Calculated properties

According to r2SCAN-D4/SMD//B3LYP-D4, the aqueous cleavage of the Ge-Ge bond of GeH2(GeH3)-GeH3 (a cluster model of germanium) by water (6 further explicit waters, in pure water, an alternative to the lowest path found, direct path with no adduct) (remark: this method missed its lab check; ωB97M-V's barriers for Ge and SiGe are far above those from measured etch rates) has a Gibbs energy barrier at 25 °C (largest rise from the reactants or any minimum reached first) of 165.8 kJ/mol.
According to r2SCAN+rVV10, the (11-20) face of 4H-SiC, initially bare, after uptake of 11.2 H per square nanometre (in-plane supercell area: 1.07 nm2) (remark: from a provisional projection) has a mean H-C ICOHP (added H bonded to 1 C) of -8.04 eV and a mean H-C bond order ICOBI (added H bonded to 1 C) of 0.90.
According to r2SCAN, an In atom (bonded to 5 O; 3.84 Å from the defect) at an O vacancy holding one H (charge +1; as H on metal; the missing O was bonded to 2 In and 1 Ga; nearest metals Ga at 1.8 Å, In at 2.1 Å, In at 2.6 Å, In at 3.2 Å and In at 3.7 Å) in a-InGaZnO (In:Ga:Zn = 3:1:1) (remark: such values missed their lab check, which had only other elements; a learned potential made the glass) has a quadrupole coupling C_Q of ¹¹⁵In of 252 MHz and a field-gradient asymmetry η of 0.48.
According to optB88-vdW//rev-vdW-DF2, SiCH3 + H → CH4 + Si, all adsorbed, on Si-terminated HfSi(210) (axes b < c < a) (remark: not checked against measurements) has a reaction energy (each species adsorbed separately) of -0.41 eV.